Simulation summary

SnSrHf$_{2}$O$_{6}$ (Pmm2, No. 25) by DFT-PBEsol (remark: doubtful) -> hole mass (harmonic mean over directions) 1.351 m_e
SrCuOS (Pmmm, No. 47) by DFT-PBEsol -> lowest optical phonon at the zone centre (negative if imaginary) -96.35 cm⁻¹